{"compound": "tetragonal LaAuO", "space_group": "P4/nmm, tetragonal", "method": "DFT-PBEsol", "formation energy [eV per atom]": -2.24}
{"compound": "Ga2Al3P3Sb2", "space_group": "R3m", "method": "PET-OMAD-S (machine-learned potential)", "formation energy [eV per atom]": -0.29}
{"compound": "monoclinic AlInS3", "space_group": "Cc, monoclinic", "method": "DFT-r2SCAN", "formation energy [eV per atom]": -0.99}
{"compound": "tetragonal NaGa4", "space_group": "I4/mmm, tetragonal", "method": "MS-B86bl", "formation energy [eV per atom]": -0.17}
{"compound": "tetragonal CaSn2As", "space_group": "P4/mmm, tetragonal", "method": "RPA@r2SCAN", "formation energy [eV per atom]": -0.36}
{"compound": "Hg3ZnSe4", "space_group": "R3m", "method": "DFT (LDA)", "remark": "doubtful: it includes the strain energy of another functional's geometry", "formation energy [eV per atom]": -0.27}
{"compound": "In2STe2", "space_group": "Cc", "method": "PET-OMat-S (machine-learned potential)", "formation energy [eV per atom]": -0.39}
{"compound": "Rh2ZnGe", "space_group": "P4/mmm", "method": "BEEF-vdW", "formation energy [eV per atom]": -0.47}
{"compound": "cubic CuHf3N4", "space_group": "Pm-3m, cubic", "method": "DFT-r2SCAN", "formation energy [eV per atom]": -1.52}
{"compound": "stannite Cu2ZnSiTe4", "method": "r2SCAN+D4+SOC", "formation energy [eV per atom]": -0.20}
{"compound": "MgZrCu4", "space_group": "F-43m", "method": "DFT-HSE06", "remark": "doubtful: it includes the strain energy of another functional's geometry", "formation energy [eV per atom]": -0.11}
{"compound": "tetragonal Ti4CoAg", "space_group": "P4/mmm, tetragonal", "method": "DFT (LDA)", "formation energy [eV per atom]": -0.22}
{"compound": "rhombohedral CGeSi3", "space_group": "R3m, rhombohedral", "method": "vdW-DF3-opt1", "remark": "doubtful: it includes the strain energy of another functional's geometry", "formation energy [eV per atom]": 0.35}
{"compound": "monoclinic BaSrPdPtH8", "space_group": "Cm, monoclinic", "method": "optB88-vdW", "formation energy [eV per atom]": -0.50}
{"compound": "cubic RbLi2As", "space_group": "Fm-3m, cubic", "method": "DFT-r2SCAN", "formation energy [eV per atom]": -0.49}
{"compound": "tetragonal Ti2RuCu", "space_group": "P4/mmm, tetragonal", "method": "DFT-PBEsol", "formation energy [eV per atom]": -0.38}
{"compound": "tetragonal LaScAl2", "space_group": "P4/mmm, tetragonal", "method": "DFT-PBEsol", "formation energy [eV per atom]": -0.40}
{"compound": "orthorhombic CuPSe", "space_group": "Pnma, orthorhombic", "method": "PET-OMAD-S (machine-learned potential)", "formation energy [eV per atom]": -0.15}
{"compound": "BaAlAuGa2", "space_group": "Imm2", "method": "DFT-r2SCAN", "formation energy [eV per atom]": -0.58}
{"compound": "rhombohedral HfSn2Se6", "space_group": "R-3, rhombohedral", "method": "r2SCAN+D3(BJ)", "formation energy [eV per atom]": -0.75}
{"compound": "ZrAgInAl", "space_group": "Pmmm", "method": "r2SCAN+SOC", "formation energy [eV per atom]": -0.34}
{"compound": "hexagonal CaRh3SnGe", "space_group": "P-6m2, hexagonal", "method": "DFT-r2SCAN", "formation energy [eV per atom]": -0.65}
{"compound": "tetragonal HfTa3Ga4Sb4", "space_group": "I4mm, tetragonal", "method": "PET-MAD-S 1.6 (machine-learned potential)", "formation energy [eV per atom]": -0.22}
{"compound": "rhombohedral Ge2BiSbTe5", "space_group": "R3m, rhombohedral", "method": "vdW-DF3-opt1", "formation energy [eV per atom]": -0.11}